Simulation summary

crystal & space group & case & functional & remark & result \\
\hline
ordered Ta$_{0.25}$Nb$_{0.75}$Fe$_2$ & R3m, no. 160 & ferromagnetic configuration & DFT-r2SCAN & - & N(E) within ~0.4 eV of E$_F$ 0.955 states/eV per atom; DOS spin polarization near E$_F$ 30.90 %; largest local spin magnetic moment μ$_{spin}$ 2.508 μB \\
ordered Ta$_{0.25}$Nb$_{0.75}$S$_2$ & Imm2, no. 44 & P = 1.5 GPa & SCAN+rVV10 & - & N(E) within ~0.4 eV of E$_F$ 0.647 states/eV per atom \\
ZrNbCu2Sn4 & Cm & at 4 GPa & r2SCAN+rVV10 & - & N(E) within ~0.4 eV of E$_F$ 0.297 states/eV per atom \\
Ge$_5$Se$_7$ & C2/m, no. 12 & - & DFT (LDA) & doubtful & N(E) within ~0.4 eV of E$_F$ 0.324 states/eV per atom \\
BiGaSe$_2$ & P$\bar{1}$, no. 2 & at the lattice parameters of GaBiS$_2$ & DFT-PBEsol & - & N(E) within ~0.4 eV of E$_F$ 0.151 states/eV per atom \\
Cu3IrZn8 & Pm-3m & - & DFT-r2SCAN & - & N(E) within ~0.4 eV of E$_F$ 0.354 states/eV per atom \\
Co$_6$Ge$_6$Ti & P6/mmm, no. 191 & uniaxial [0001] strain of -2.25% & DFT-PBEsol & - & N(E) within ~0.4 eV of E$_F$ 0.728 states/eV per atom; E$_{strain}$ 7.070 meV per atom; axial stress under uniaxial loading (tensile positive) -8.343 GPa \\
NiSb$_4$Te$_7$ & P$\bar{3}$m1, no. 164 & P = 8 GPa & rev-vdW-DF2 & doubtful: the average over energy may be far from the value at the Fermi level itself, and can even change the other way & N(E) within ~0.4 eV of E$_F$ 0.458 states/eV per atom \\
O$_6$RuTaTi & P4$_2$nm, no. 102 & -0.5% isotropic strain within the (001) plane & DFT-PBEsol & - & N(E) within ~0.4 eV of E$_F$ 0.342 states/eV per atom; DOS spin polarization near E$_F$ -47.78 %; largest local spin magnetic moment μ$_{spin}$ 0.738 μB; E$_{strain}$ 0.707 meV per atom; average in-plane stress (σ$_{xx}$ + σ$_{yy}$)/2 (tensile > 0) -1.815 GPa \\
Cu$_2$S$_5$Y$_2$ & P4$_2$/m, no. 84 & - & DFT-HSE06 & - & N(E) within ~0.4 eV of E$_F$ 0.244 states/eV per atom \\
CuLa$_4$O$_7$ & C2/m, no. 12 & uniaxial [100] strain of -1.6% & WC & - & N(E) within ~0.4 eV of E$_F$ 0.063 states/eV per atom \\
Zr4S6SeTe & P3m1 & - & MS-B86bl & - & N(E) within ~0.4 eV of E$_F$ 0.235 states/eV per atom \\
Hf3TiSe5Te3 & P3m1 & +2.4% uniaxial strain along [1-100] & HSE06+D3(BJ) & - & N(E) within ~0.4 eV of E$_F$ 0.194 states/eV per atom \\
ordered Mo$_{0.25}$W$_{0.75}$Rh$_2$ & Cm, no. 8 & Cm atomic arrangement & BEEF-vdW & - & N(E) within ~0.4 eV of E$_F$ 0.766 states/eV per atom \\
FeSc$_3$Se$_6$ & R$\bar{3}$, no. 148 & - & DFT-PBEsol & - & N(E) within ~0.4 eV of E$_F$ 0.455 states/eV per atom; DOS spin polarization near E$_F$ -63.27 %; G$_{Hill}$ 20.19 GPa; VRH-averaged elastic modulus E 54.58 GPa; elastic stiffness constant C$_{11}$ 77.19 GPa; elastic stiffness constant C$_{12}$ 42.27 GPa \\
TiCr2AlC2 & P63/mmc & at 10 GPa & DFT-HSE06 & - & N(E) within ~0.4 eV of E$_F$ 0.293 states/eV per atom; DOS spin polarization near E$_F$ 33.18 %; largest local spin magnetic moment μ$_{spin}$ 1.999 μB \\
O$_9$SrTa$_7$ & P4/mmm, no. 123 & - & DFT-r2SCAN & - & N(E) within ~0.4 eV of E$_F$ 0.193 states/eV per atom; G$_{Hill}$ 142.3 GPa; VRH-averaged elastic modulus E 355.5 GPa; elastic stiffness constant C$_{11}$ 541.6 GPa; elastic stiffness constant C$_{12}$ 105.2 GPa; elastic stiffness constant C$_{13}$ 110.7 GPa \\
TaMnSe5 & P21/m & +1.5% uniaxial strain along [010], other dimensions held & EV93 & not the ground state & N(E) within ~0.4 eV of E$_F$ 0.301 states/eV per atom; DOS spin polarization near E$_F$ 60.85 %; largest local spin magnetic moment μ$_{spin}$ 3.624 μB \\
Hf7Co6 & R-3m & - & r2SCAN+rVV10 & - & N(E) within ~0.4 eV of E$_F$ 0.861 states/eV per atom \\
STeV & P2/m, no. 10 & ferromagnetic configuration & r2SCAN+D3(BJ) & - & N(E) within ~0.4 eV of E$_F$ 0.522 states/eV per atom; DOS spin polarization near E$_F$ 67.34 %; largest local spin magnetic moment μ$_{spin}$ 1.427 μB \\
CrGaPt$_2$ & P4/mmm, no. 123 & - & DFT (LDA) & - & N(E) within ~0.4 eV of E$_F$ 0.502 states/eV per atom; largest local spin magnetic moment μ$_{spin}$ 3.209 μB \\
MoSn$_2$Te$_8$W & P3m1, no. 156 & - & DFT (LDA) & - & N(E) within ~0.4 eV of E$_F$ 0.390 states/eV per atom \\
gallium & R$\bar{3}$m, no. 166 & (0001) biaxial strain, ε$_∥$ = -2.25%, ε$_⊥$ = 0 & DFT-r2SCAN & - & N(E) within ~0.4 eV of E$_F$ 0.192 states/eV per atom; average in-plane stress (σ$_{xx}$ + σ$_{yy}$)/2 (tensile > 0) -3.277 GPa \\
Au$_3$F$_7$Ru & Imm2, no. 44 & - & DFT-PBEsol & - & N(E) within ~0.4 eV of E$_F$ 0.535 states/eV per atom; DOS spin polarization near E$_F$ -28.72 %; largest local spin magnetic moment μ$_{spin}$ 1.419 μB \\